Computed values

Q: What does r2SCAN give for MgTi2TaO6 in R3?
A: The lattice constant a is 5.162 Å, the lattice constant c is 13.82 Å, the density is 6.198 g/cm³, the mean distance to the nearest neighbour is 2.011 Å, the shortest distance from O to its first shell of neighbours is 1.975 Å and the longest distance from O to its first shell of neighbours is 2.141 Å.